At the r²SCAN level, ordered MgTe0.75Se0.25 (P-43m, No. 215) shows a ΔHf of -1.1 eV per atom.